DFT results

crystal; symmetry; case; method; remark; result
cubic gallium arsenide; -; vacancy–N defect pair (VGa–NAs), ground-state configuration in each charge state; r2SCAN; the spin is unsure; "lowest principal elastic dipole moment at charge -1 and E_F = E_v (positive sign: defect expands the lattice) -19.1 eV; intermediate principal value of the force dipole tensor (elastic dipole, positive for dilation of the crystal) in the -1 charge state, E_F at the valence band top -19.1 eV; maximum principal elastic dipole, charge -1, E_F − E_VBM = 0 (positive for expansion) -4.1 eV"
theta-alumina; -; Si–Mg defect pair (SiAl–MgAl), ground-state configuration in each charge state; HSE06; "the supercell may bias an open shell's anisotropy; not checked against measurements"; "lowest principal elastic dipole moment at charge +1 and E_F = E_v (positive sign: defect expands the lattice) 0.9 eV; intermediate principal value of the force dipole tensor (elastic dipole, positive for dilation of the crystal) in the +1 charge state, E_F at the valence band top 6.0 eV; maximum principal elastic dipole, charge +1, E_F − E_VBM = 0 (positive for expansion) 8.7 eV"
HfZrO4; Pc; Sr on Hf's site next to W on Hf's site, an ordered alloy, in its lowest form at each charge; DD-r²SCAN; "the supercell may bias an open shell's anisotropy; not checked against measurements"; "lowest principal elastic dipole moment at charge -2 and E_F = E_v (positive sign: defect expands the lattice) 12.0 eV; intermediate principal value of the force dipole tensor (elastic dipole, positive for dilation of the crystal) in the -2 charge state, E_F at the valence band top 18.7 eV; maximum principal elastic dipole, charge -2, E_F − E_VBM = 0 (positive for expansion) 24.6 eV"
bixbyite yttrium oxide; -; Si–Ge defect pair (SiY–GeY), ground-state configuration in each charge state; DD-r²SCAN; not checked against measurements; "lowest principal value of the force dipole tensor at defect charge q = 0 (positive when it dilates the crystal) -13.6 eV; median of the three elastic dipole tensor eigenvalues for the defect with charge 0 (positive when the crystal tends to expand) -6.9 eV; largest principal value of the elastic dipole tensor in charge state 0 (positive for lattice expansion) -6.1 eV"
rutile tin dioxide; -; Ga–Al defect pair (GaSn–AlSn), ground-state configuration in each charge state; r2SCAN; "the supercell may bias an open shell's anisotropy; not checked against measurements"; "lowest principal elastic dipole moment at charge -1 and E_F = E_v (positive sign: defect expands the lattice) -21.4 eV; intermediate principal value of the force dipole tensor (elastic dipole, positive for dilation of the crystal) in the -1 charge state, E_F at the valence band top -16.3 eV; maximum principal elastic dipole, charge -1, E_F − E_VBM = 0 (positive for expansion) -10.7 eV"
wurtzite gallium nitride; -; Ge–Be defect pair (GeGa–BeGa), ground-state configuration in each charge state; DD-r²SCAN; not checked against measurements; "lowest principal value of the force dipole tensor at defect charge q = 0 (positive when it dilates the crystal) -11.1 eV; median of the three elastic dipole tensor eigenvalues for the defect with charge 0 (positive when the crystal tends to expand) -10.8 eV; largest principal value of the elastic dipole tensor in charge state 0 (positive for lattice expansion) -9.7 eV"
4H-silicon carbide; -; Nb on the Si site (NbSi), ground-state configuration in each charge state; HSE06; not checked against measurements; "lowest principal elastic dipole moment at charge -1 and E_F = E_v (positive sign: defect expands the lattice) 9.4 eV; intermediate principal value of the force dipole tensor (elastic dipole, positive for dilation of the crystal) in the -1 charge state, E_F at the valence band top 16.2 eV; maximum principal elastic dipole, charge -1, E_F − E_VBM = 0 (positive for expansion) 16.2 eV"
c-indium oxide; -; Zn–Ti defect pair (ZnIn–TiIn), ground-state configuration in each charge state; r2SCAN; not checked against measurements; "lowest principal value of the force dipole tensor at defect charge q = 0 (positive when it dilates the crystal) -14.4 eV; median of the three elastic dipole tensor eigenvalues for the defect with charge 0 (positive when the crystal tends to expand) -9.5 eV; largest principal value of the elastic dipole tensor in charge state 0 (positive for lattice expansion) -9.2 eV"
monoclinic ZrO2; P21/c; Cl on O's site next to Sc on Zr's site, in its lowest form at each charge; r2SCAN; not checked against measurements; "lowest principal value of the force dipole tensor at defect charge q = 0 (positive when it dilates the crystal) -2.3 eV; median of the three elastic dipole tensor eigenvalues for the defect with charge 0 (positive when the crystal tends to expand) 7.1 eV; largest principal value of the elastic dipole tensor in charge state 0 (positive for lattice expansion) 18.3 eV"
monoclinic HfO2; P21/c; N on O's site next to Y on Hf's site, in its lowest form at each charge; r2SCAN; not checked against measurements; "lowest principal elastic dipole moment at charge +4 and E_F = E_v (positive sign: defect expands the lattice) 12.2 eV; intermediate principal value of the force dipole tensor (elastic dipole, positive for dilation of the crystal) in the +4 charge state, E_F at the valence band top 27.1 eV; maximum principal elastic dipole, charge +4, E_F − E_VBM = 0 (positive for expansion) 29.3 eV"
low quartz (silica); -; S–N defect pair (SO–NO), ground-state configuration in each charge state; DD-r²SCAN; not checked against measurements; "lowest principal elastic dipole moment at charge +1 and E_F = E_v (positive sign: defect expands the lattice) -7.4 eV; intermediate principal value of the force dipole tensor (elastic dipole, positive for dilation of the crystal) in the +1 charge state, E_F at the valence band top -0.8 eV; maximum principal elastic dipole, charge +1, E_F − E_VBM = 0 (positive for expansion) 5.3 eV"
wurtzite AlN; P63mc; Ca on Al's site next to Si on Al's site, in its lowest form at each charge; DD-r²SCAN; not checked against measurements; "lowest principal value of the force dipole tensor at defect charge q = 0 (positive when it dilates the crystal) 8.4 eV; median of the three elastic dipole tensor eigenvalues for the defect with charge 0 (positive when the crystal tends to expand) 12.2 eV; largest principal value of the elastic dipole tensor in charge state 0 (positive for lattice expansion) 15.7 eV"
CuAu-I ordered InGaAs2; P-4m2; Fe on Ga's site, an ordered alloy, in its lowest form at each charge; DD-r²SCAN; not checked against measurements; "lowest principal value of the force dipole tensor at defect charge q = 0 (positive when it dilates the crystal) -0.9 eV; median of the three elastic dipole tensor eigenvalues for the defect with charge 0 (positive when the crystal tends to expand) -0.2 eV; largest principal value of the elastic dipole tensor in charge state 0 (positive for lattice expansion) -0.2 eV"
cubic diamond (carbon); -; substitutional Fe atom (FeC), ground-state configuration in each charge state; DD-r²SCAN; -; "lowest principal elastic dipole moment at charge -1 and E_F = E_v (positive sign: defect expands the lattice) 21.6 eV; intermediate principal value of the force dipole tensor (elastic dipole, positive for dilation of the crystal) in the -1 charge state, E_F at the valence band top 21.6 eV; maximum principal elastic dipole, charge -1, E_F − E_VBM = 0 (positive for expansion) 33.3 eV"
monoclinic gallium oxide; -; C–Be defect pair (CO–BeGa), ground-state configuration in each charge state; DD-r²SCAN; not checked against measurements; "lowest principal elastic dipole moment at charge +3 and E_F = E_v (positive sign: defect expands the lattice) -3.4 eV; intermediate principal value of the force dipole tensor (elastic dipole, positive for dilation of the crystal) in the +3 charge state, E_F at the valence band top 4.4 eV; maximum principal elastic dipole, charge +3, E_F − E_VBM = 0 (positive for expansion) 24.2 eV"
cubic indium phosphide; F4̄3m; O–Mg defect pair (OP–MgIn), ground-state configuration in each charge state; DD-r²SCAN; -; "lowest principal value of the force dipole tensor at defect charge q = 0 (positive when it dilates the crystal) -11.9 eV; median of the three elastic dipole tensor eigenvalues for the defect with charge 0 (positive when the crystal tends to expand) -11.9 eV; largest principal value of the elastic dipole tensor in charge state 0 (positive for lattice expansion) -11.6 eV"
beta-silicon nitride; -; Hf–B defect pair (HfSi–BSi), ground-state configuration in each charge state; r2SCAN; not checked against measurements; "lowest principal elastic dipole moment at charge -1 and E_F = E_v (positive sign: defect expands the lattice) 0.5 eV; intermediate principal value of the force dipole tensor (elastic dipole, positive for dilation of the crystal) in the -1 charge state, E_F at the valence band top 11.2 eV; maximum principal elastic dipole, charge -1, E_F − E_VBM = 0 (positive for expansion) 12.2 eV"
hafnium silicate; I4₁/amd; Y–La defect pair (YHf–LaHf), ground-state configuration in each charge state; HSE06; "the supercell may bias an open shell's anisotropy; not checked against measurements"; "lowest principal value of the force dipole tensor at defect charge q = 0 (positive when it dilates the crystal) 35.7 eV; median of the three elastic dipole tensor eigenvalues for the defect with charge 0 (positive when the crystal tends to expand) 37.5 eV; largest principal value of the elastic dipole tensor in charge state 0 (positive for lattice expansion) 48.7 eV"
diamond-cubic Ge; Fd-3m; Pt on Ge's site, in its lowest form at each charge; HSE06; the spin is unsure; "lowest principal value of the force dipole tensor at defect charge q = 0 (positive when it dilates the crystal) -4.9 eV; median of the three elastic dipole tensor eigenvalues for the defect with charge 0 (positive when the crystal tends to expand) -4.9 eV; largest principal value of the elastic dipole tensor in charge state 0 (positive for lattice expansion) 7.2 eV"
bromellite (beryllium oxide); -; Ar interstitial (Arᵢ), in the most stable geometry along its diffusion pathway; r2SCAN; "a rival form or path lies close; not checked against measurements"; "lowest principal value of the force dipole tensor at defect charge q = 0 (positive when it dilates the crystal) 24.2 eV; median of the three elastic dipole tensor eigenvalues for the defect with charge 0 (positive when the crystal tends to expand) 24.2 eV; largest principal value of the elastic dipole tensor in charge state 0 (positive for lattice expansion) 48.3 eV"
hexagonal germanium dioxide; -; Hf–F defect pair (HfGe–FO), ground-state configuration in each charge state; HSE06; not checked against measurements; "lowest principal elastic dipole moment at charge +1 and E_F = E_v (positive sign: defect expands the lattice) -1.2 eV; intermediate principal value of the force dipole tensor (elastic dipole, positive for dilation of the crystal) in the +1 charge state, E_F at the valence band top 3.8 eV; maximum principal elastic dipole, charge +1, E_F − E_VBM = 0 (positive for expansion) 7.3 eV"
rock-salt magnesium oxide; -; Ga–Al defect pair (GaMg–AlMg), ground-state configuration in each charge state; r2SCAN; "the pair may not be bound; not checked against measurements"; "lowest principal elastic dipole moment at charge +2 and E_F = E_v (positive sign: defect expands the lattice) -2.6 eV; intermediate principal value of the force dipole tensor (elastic dipole, positive for dilation of the crystal) in the +2 charge state, E_F at the valence band top -2.4 eV; maximum principal elastic dipole, charge +2, E_F − E_VBM = 0 (positive for expansion) -1.4 eV"
silicon-I; -; vacancy–Bi defect pair (VSi–BiSi), ground-state configuration in each charge state; DD-r²SCAN; the spin is unsure; "lowest principal elastic dipole moment at charge +1 and E_F = E_v (positive sign: defect expands the lattice) -4.3 eV; intermediate principal value of the force dipole tensor (elastic dipole, positive for dilation of the crystal) in the +1 charge state, E_F at the valence band top 2.4 eV; maximum principal elastic dipole, charge +1, E_F − E_VBM = 0 (positive for expansion) 7.0 eV"
sinoite (disilicon dinitride oxide); -; N–B defect pair (NO–BSi), ground-state configuration in each charge state; DD-r²SCAN; "the supercell may bias an open shell's anisotropy; not checked against measurements"; "lowest principal elastic dipole moment at charge +1 and E_F = E_v (positive sign: defect expands the lattice) -6.0 eV; intermediate principal value of the force dipole tensor (elastic dipole, positive for dilation of the crystal) in the +1 charge state, E_F at the valence band top -2.6 eV; maximum principal elastic dipole, charge +1, E_F − E_VBM = 0 (positive for expansion) 0.6 eV"
CaF2; Fm-3m; Y on Ca's site next to a vacancy of F, in its lowest form at each charge; HSE06; not checked against measurements; "lowest principal value of the force dipole tensor at defect charge q = 0 (positive when it dilates the crystal) 1.2 eV; median of the three elastic dipole tensor eigenvalues for the defect with charge 0 (positive when the crystal tends to expand) 1.2 eV; largest principal value of the elastic dipole tensor in charge state 0 (positive for lattice expansion) 2.1 eV"